First-principles data

A surface Mo atom (bonded to 2 O, H and 10 Mo; 1.1 Å below the adsorbate-free surface's top heavy atom) beside the adsorbed product of the step NH3 → NH2* + H* (NH3 dissociates at a bond to H) on Mo(110), with half a layer of O in threefold hollows (2×1) (coverage 0.89 per nm²) was studied in r2SCAN+rVV10 (remark: the product may have lower forms), where its shortest Mo-O bond distance equals 2.04 Å, its longest Mo-O bond distance equals 2.06 Å, its r(Mo-H) equals 2.06 Å, its shortest Mo–Mo bond equals 2.64 Å and its longest Mo–Mo bond length equals 3.17 Å.